Computed values

HSE06 predicts that Ag5In (space group R32) has a V/N of 18.3 Å^3/atom.